First-principles data

At the LDA level, Ag2Cu3AuSn2 (Pm) shows a formation energy of 0.01 eV per atom.

At the rSCAN level, defect chalcopyrite HgIn2Te4 (remark: doubtful: it includes the strain energy of another functional's geometry) shows a formation energy of -0.40 eV per atom.

At the vdW-DF2 level, Mn2NiCd (P4/mmm) (remark: doubtful: it includes the strain energy of another functional's geometry) shows a formation energy of 0.06 eV per atom.

At the r2SCAN level, SnGeO4 (C2/m) shows a formation energy of -1.53 eV per atom.

According to revPBE, CoPt3GeSi3 (Pm) (remark: doubtful: it includes the strain energy of another functional's geometry) has a formation energy of -0.55 eV per atom.

At the TPSS level, La2RuFeSi2 (P-4m2) (remark: doubtful: it includes the strain energy of another functional's geometry) shows a formation energy of -0.66 eV per atom.

At the PBE level, WVSi2 (Pmm2) shows a formation energy of -0.18 eV per atom.

According to r2SCAN, RuNbO4 (Cmmm) (remark: doubtful: it includes the strain energy of another functional's geometry) has a formation energy of -2.03 eV per atom.